crystal & space group & case & functional & remark & result \\
\hline
low-density amorphous InGaZnO₄ (4.75 g/cm³) & - & O atom (bonded to 1 In and 3 Zn; 3.33 Å from the defect) at an O vacancy (charge +2; the missing O was bonded to 1 In and 3 Zn; nearest metals Zn at 2.0 Å, Zn at 2.5 Å, In at 2.5 Å, Zn at 2.9 Å and Zn at 3.2 Å) & r²SCAN & such values missed their lab check; a learned potential made the glass & ¹⁷O quadrupolar coupling constant C_Q -1.29 MHz; quadrupolar asymmetry 0.28 \\
elementary step CH₃CH₂OH* → CH₃CHOH* + H* on F-covered Ru(0001) with 11.8 preadsorbed F atoms per nm² & - & in-plane cell area 1.02 nm² & harmonic transition-state theory on rev-vdW-DF2 & this method missed its lab check on clean surfaces' barriers & log10 kf(200 °C) in s⁻¹ -5.4; log10 kf(300 °C) in s⁻¹ -2.3; log10 kf(400 °C) in s⁻¹ -0.1 \\
hexagonal La₂O₃ & - & vacancy–H complex (V_O–Hᵢ), charge -3, spin 1, on the O site with 4 La at a mean 2.39 Å, about C3v symmetry, nucleus: La with 6 O at 2.41 to 2.87 Å, 3.71 Å from the atom with the most spin & HSE & hardly checked against measurements for such a metal; not fully relaxed; the orbital term is left out, and may be large; the isotropic part lacks core polarization & smallest-magnitude principal value of the HFC tensor A(¹³⁹La) -84.5 MHz; intermediate-magnitude principal value of the HFC tensor A(¹³⁹La) -90.1 MHz; lanthanum-139 principal hyperfine constant Azz (largest in magnitude) -90.1 MHz \\
hydroxylated m-HfO₂(1̄11) with 2.3 terminal and 2.3 bridging OH per nm² & - & reaction O-H* + InCp → O-In* + CpH (first ligand exchange), in-plane supercell area of 1.31 nm² & r2SCAN+rVV10 & other bonds change too & ZPVE correction to ΔE‡ referenced to the adsorbed reactants -0.16 eV; zero-point energy correction to the transition-state energy relative to the separated reactants -0.13 eV; ΔZPE (separated reactants → separated products) -0.02 eV \\
decomposition of surface-bound SiH₂Cl₂ to surface-bound SiHCl₂ and H on Si-terminated MnP-type RhSi(011) (b < a < c) bearing a Cl precoverage of 8.8 per nm² & - & in-plane cell area 1.58 nm² & harmonic transition-state theory on optB88-vdW//rev-vdW-DF2 & the same calculation in rev-vdW-DF2 missed its lab check on clean surfaces' barriers & log10 kf(200 °C) in s⁻¹ 1.5; log10 kf(300 °C) in s⁻¹ 3.2; log10 kf(400 °C) in s⁻¹ 4.4; log10 of the reactive uptake coefficient at 300 °C, excluding site blocking by the layer -9.3 \\
gaseous NbCl5(py)⁺ & - & doublet, cation of: pentachloro(pyridine)niobium & ωB97X-D3(BJ) & - & energy of zero-point vibrations 2.706 eV \\
bare Pnma-NiSi(010) (shortest cell edge along b) & - & Cl atom (in Cl3Nb; bonded to Nb, and to Si of the surface; Cl-Nb 2.91 Å, Cl-surface Si 2.13 Å) of reacted NbCl5 (split into Cl3Nb (on Ni and Si), Cl (on Si) and Cl (on Ni and Si)), surface coverage 0.89 nm⁻² & PBEsol ΔSCF on r2SCAN+rVV10 geometries & its lab check passed, but had no case like this; the thin slab distorts; the surface is metastable, as it has a lower form; other products may be lower & Cl 2p3/2 core-level binding energy relative to EF (calibrated against one experimental peak) 198.63 eV \\
polar orthorhombic HfO₂ (space group 29) with cation-site Gd at 6.25% and compensating O vacancies on 1.56% of the O sublattice & - & (111) thin film, in-plane biaxial strain 0%, one Hf₃₀Gd₂O₆₃ quasirandom supercell, homogeneous ferroelectric switching with the path passing through the tetragonal polymorph & GGA-PBEsol & not checked against measurements; the tetragonal structure is distorted & activation barrier for ferroelectric switching 55.2 meV per formula unit; energy of the switched state referenced to the as-built state, dopants staying on the same sites 20.9 meV per formula unit; Ps = ΔP/2 along the c axis 49.4 μC/cm2 \\
Hf₂Si₂O₅N₂ in the amorphous state & - & one H2 molecule, at one cell's bottleneck, in a ring of 3 Hf, 2 Si, 1 N and 4 O atoms, centred 1.57 Å from the nearest atom of the undisturbed glass, closest contact H to O 1.69 Å, at the transition state & r2SCAN+rVV10 & a learned potential made the glass; bonds of the glass change & net Bader charge on the molecule -0.03 e; molecular bond length 0.749 Å; maximum atomic displacement of the glass 0.54 Å; ΔE_strain of the amorphous host 0.67 eV \\
additional F atom in a-Ru₃₇Ta₃₇N₂₆ & - & arithmetic mean over the sampled cells, lowest-energy position & r²SCAN & a most stable site has a host atom moved to another place, and a lower one may have been missed; a learned potential made the glass & distance from F to the nearest host atom 2.16 Å; Nc of F 4 \\
amorphous ZrF4 & - & reaction Zr* + 4 F* + 2 SiBr4(g) → Zr vacancy + ZrF2Br2(g) + 2 SiFBr3(g) at a top Zr atom (originally bonded to 6 F), 1.39 nm² cell & r2SCAN+rVV10 & this method missed its lab check on which materials etch; one site of one small amorphous model & ΔE_rxn per atom removed (overall reaction) 2.23 eV \\
the reaction SiBr4* → SiBr3* + Br* on Si-terminated Mo3Si(110) precovered with 11.8 Si per nm² & - & 1.35 nm² cell & optB88-vdW//rev-vdW-DF2 & the same calculation in rev-vdW-DF2 missed its lab check on clean surfaces' barriers; the saddle is mainly another motion than the bond's breaking & forward activation barrier from the adsorbed reactant 0.43 eV; energy of the activated complex relative to the reactant in the gas phase -0.27 eV \\
non-crystalline HfO₂ confined between the (001) faces of two Ti₃AlC electrodes & - & Al on Hf's site (2.9 Å into the amorphous HfO2 from the electrode's outer plane; nearest its centre are Al at 0.0 Å, O at 1.7 Å and O at 1.8 Å) in a stack & PBEsol on r2SCAN geometries & atoms' shifts narrowly missed their lab check; one small model of the interface; includes a wider rearrangement of the stack; the stack's own moments are left out & defect-induced chemical shift of the hafnium 4f binding energy (initial state, one atom, lower-valued of 2 environments at 3.5 Å from the defect centre) 0.20 eV; defect-induced Hf 4f XPS binding energy shift in the initial-state approximation for the one atom of the higher-valued of 2 types located 3.5 Å from the center of the defect 0.41 eV; initial-state O 1s XPS shift produced by the defect at a single atomic site 3.5 Å from its center 0.13 eV \\
unpassivated (001) face of β-Mo₂N & - & ordered monolayer of the amine C18H39N (R-NH2 → RNH2*, R = octadecyl), molecules packed at 5.54 per nm², 1 to a cell & optB88-vdW on rev-vdW-DF2 geometries & this kind of calculation missed its lab check; r2SCAN+rVV10's magnetism here may be an artefact; such changes were mostly too negative; noisy by about 0.05 eV; its size may be too small, as electrons can leak through the layer & work function shift relative to the uncoated surface -2.52 eV \\
aqueous half-reaction [Cu(C₆H₅N₃)₂(H₂O)₄]²⁺ + e⁻ ⇌ [Cu(C₆H₅N₃)₂(H₂O)]⁺ + 3 H₂O & - & ligand, in any protonation state: benzotriazole & ωB97M-V/SMD//B3LYP-D4 with no outer waters and a literature proton hydration energy & this method missed its lab check; the method's mean absolute error on like measurements is 0.49 V & standard potential E° vs. SHE 0.86 V \\
HfF₄(100) surface with one added formula unit of HfF₄ & - & reaction Hf(C2H5)4* → Hf(C2H5)4(g) at the added Hf atom (originally bonded to 6 F), surface area of 1.52 nm² per cell & rev-vdW-DF2//r2SCAN+rVV10 & not checked against measurements & desorption energy of the volatile etch product 1.05 eV \\
amorphous phase of In-Ga-Zn-O with 1:1:4 cation stoichiometry & - & O atom (bonded to 1 In and 3 Zn at 2.00 to 2.12 Å), defect-free, melt-quenched sample 5 & r²SCAN & such values missed their lab check; a learned potential made the glass & ¹⁷O quadrupolar coupling constant C_Q 3.75 MHz; quadrupolar asymmetry 0.23 \\
the reaction ZrBr* + H* → Zr* + HBr* on Si-terminated ZrSi2(021) (axes c < a < b) & - & - & rev-vdW-DF2 & this method missed its lab check; the path's real top is probably higher; probably too high; only an estimate, as no saddle converged; the top lies below the separated reactants or products & barrier height from the separately adsorbed reactants 2.53 eV \\
amorphous In-Zn-O with In:Zn = 2:1 & - & O atom (neighbours Zn at 1.94 Å (which has 4 O), In at 2.11 Å (6 O), In at 2.15 Å (5 O)), no defects, quench #3, broadening = 1 eV, energy calibrated to expt. ZnO peak & r2SCAN with half a core hole & not checked against measurements; a learned potential made the glass & O K-edge XAS peak cross-section (1st of 2 peaks) 0.92 Mb; σ_abs at O K-edge peak 2 of 2 0.91 Mb \\
HF₂⁻/NH₄⁺ etching of the Si-H bond of the Si(GeH₃)₃-H cluster (model for SiGe) in water & - & associative mechanism, 3 additional explicit waters, preformed etchant complex at 1 mol/L & ωB97M-V/C-PCM//B3LYP-D4 & this method missed its lab check & overall free-energy barrier ΔG‡ (25 °C, largest climb from the reactants or any earlier minimum) 95.0 kJ/mol; log10 k (Eyring, per bond, k in s⁻¹, 25 °C, 1 M preassociated etchant) -3.9 \\
bare Pt(111) surface & - & C atom (in CH3; bonded to 3 H, and to Pt of the surface) of the adsorbed product of the step SiMe3* → SiMe2* + Me* (earlier: SiMe3(NMe2) dissociates at its bond to NMe2), surface coverage 0.94 nm⁻² & r2SCAN on r2SCAN+rVV10 geometries & the program warned about the relaxation's electronic state; the product may have lower forms & initial-state Bader charge of C (no core hole) -0.12 e; QTAIM charge of C in the presence of the core hole, including the hole's charge -1.04 e; adsorbate Bader electron gain in the core-hole state (overstates charge transfer) 0.79 \\
O-vacancy defect near the interface of an amorphous Al₂O₃ film on amorphous SiO₂ & - & d_int = 0.5 Å (in a-Al₂O₃, from interface #2) & TASK & one site in one model; shallow levels aren't counted; includes a wider rearrangement of the stack; a lower structure may be missing & lowest-formation-energy charge state with the Fermi level at the valence band edge of amorphous Al₂O₃ 2 e \\
wurtzite AlN(0001) capacitor with shorted HfN(110) electrodes & - & sharp-interface monodomain model, 8 cation planes, HfN (NaCl prototype, Fm-3m) strained to the film's in-plane cell & RPBE on r2SCAN+rVV10 geometries & not checked against measurements & E⊥ in the film (normal to the film plane, negative if opposing P) -5.8 MV/cm \\
zincblende GaAs & F4̄3m & interstitial Pt, charge-state-specific ground-state geometry & HSE & - & Fermi level above EV at which the stable charge state changes between +1 and 0, for a hydrostatic volume change of -1.5% 0.202 eV; Fermi level above EV at which the stable charge state changes between +1 and 0, for a hydrostatic volume change of +1.5% 0.251 eV; ε(+1/0) − E_VBM at -2% (001) biaxial strain, lowest-energy orientation 0.147 eV; ε(+1/0) − E_VBM at +2% (001) biaxial strain, lowest-energy orientation 0.186 eV; defect level E(+1/0) − Ev in the most stable orientation, uniaxially stressed along [110] to -1% strain 0.183 eV; defect level E(+1/0) − Ev in the most stable orientation, uniaxially stressed along [110] to +1% strain 0.224 eV \\